DFT results

We ran HSE06 on sulfur incorporated on the oxygen sublattice neighboring zirconium incorporated on the silicon sublattice (S_O–Zr_Si) in α-quartz silicon dioxide (space group P3₂21) (charge +1, spin 1/2, about C1 symmetry, nucleus: O with 1 Si at 1.61 Å and 1 Zr at 1.94 Å, 2.82 Å from the atom with the most spin) and found that its net p-electron spin within the atom's projector augmented-wave sphere is 0.025 electrons.

When Co(CH₂CHCH₂)(CO)₃* dissociation into Co(CO)₃* and CH₂CHCH₂* on the Co/Si-terminated CoSi₂(110) surface is calculated with harmonic transition-state theory on rev-vdW-DF2 (remark: this method missed its lab check on barriers; the path may rise further; only an estimate, as no saddle converged; further bonds break past the saddle), the log10 of the reverse rate coefficient in s⁻¹ per surface site at 300 °C, for unit coverages of the reacting species is -10.0 and the log10 of the probability of reaction per surface impingement from the gas at 300 °C is -1.5.

We ran r2SCAN+rVV10//rev-vdW-DF2 on the reaction TaI5* → TaI4* + I* on Si-terminated TaSi2(10-12) precovered with 3.9 N(CH3)2 per nm² (1.53 nm² cell) (remark: the same calculation in rev-vdW-DF2 missed its lab check on clean surfaces' barriers; the surface itself rearranges; the clean surface was searched harder than the layer; it binds differently on the clean surface; the clean surface's value is doubtful) and found that its transition-state energy relative to that on the clean surface, both referenced to the gas phase is 2.03 eV.

We ran r2SCAN on HSE06 geometries on C on N's site next to C on N's site in wurtzite AlN (space group P63mc) (charge +1, spin 1/2, about Cs symmetry, nucleus: Al with 3 N at 1.87 to 1.90 Å and 1 C at 2.04 Å, 2.04 Å from the atom with the most spin, mean of 2 alike) (remark: this charge is never the stable one) and found that its aluminum-27 nuclear quadrupole coupling eQV_zz/h is 6.80 MHz and its local spin population from Voronoi analysis is 0.049 electrons.